Simulation summary

| Formula | Space group | Theory | Result |
|---|---|---|---|
| Mn3O6V | Cmc21, No. 36 | r2SCAN+U | field gradient Vzz (V) 2.53 ×10²¹ V/m²; field gradient's asymmetry (V) 0.68; quadrupole coupling size (V) 3.18 MHz; highest NQR line (V) 0.648 MHz |
| Y6As5Se | C2/m | DFT (r2SCAN) | field gradient Vzz (Se) 0.13 ×10²¹ V/m²; field gradient's asymmetry (Se) 0.30 |
| Cs2NaFe(CN)6 | P21/c | DFT (r2SCAN) | field gradient Vzz (Cs) -2.36 ×10²¹ V/m²; field gradient's asymmetry (Cs) 0.45; quadrupole coupling size (Cs) 0.195 MHz; highest NQR line (Cs) 0.041 MHz; field gradient Vzz (Na) -0.166 ×10²¹ V/m²; field gradient's asymmetry (Na) 0.88 |
| SSe3W2 | P-6m2, No. 187 | r2SCAN+rVV10 | field gradient Vzz (S) -5.56 ×10²¹ V/m²; field gradient's asymmetry (S) 0.00; quadrupole coupling size (S) 9.32 MHz; highest NQR line (S) 4.66 MHz |